DFT results

[r2SCAN+D4] rhombohedral Bi₂GeSe₄ [R3m, #160]: formation energy = -0.34 eV per atom
[DFT-r2SCAN] triclinic Li₅Mn₆O₁₂ [P1, #1]: theoretical density = 4.24 g/cm³, energy relative to competing phases = 35 meV/atom, cohesive energy = 4.83 eV per atom